- monoclinic HfO2 [P2_1/c, no. 14], Nb_Hf–V_O pair, charge -3, spin 1, on the O site with 3 Hf at a mean 2.08 Å, about C1 symmetry, nucleus: Hf with 6 O at 2.11 to 2.46 Å and 1 Nb at 2.78 Å, 2.78 Å from the atom with the most spin: HSE06 hybrid DFT (remark: the ground state is unsure) integrated spin magnetization in the atom's Voronoi volume 0.051 electrons, l = 0 projected spin population in the atom's PAW sphere 0.003 electrons, p contribution to the site's PAW-sphere spin magnetisation 0.003 electrons, Nd↑ − Nd↓ in the atom's PAW sphere 0.025 electrons
- 4H-SiC [P63mc], Sc on Si's site next to interstitial C, 4H polytype, charge -2, spin 1/2, on the quasi-cubic site of Si, about Cs symmetry, nucleus: Si with 4 C at 1.86 to 1.89 Å, 4.41 Å from the atom with the most spin, mean of 2 alike: PBEsol on HSE06 geometries integrated spin magnetization in the atom's Voronoi volume 0.010 electrons